DFT results

Calculations on Sc2NiGa8 in P4/mmm with r2SCAN meta-GGA yield a formation energy from the elements of -0.5 eV atom⁻¹.

Calculations on NaAlTi3O8 in Cm with r²SCAN with the gap of HSE06, with independent particles yield a largest principal static electronic refractive index n(0) of 2.15 and a WDD single-effective-oscillator energy Eo of 7.7 eV.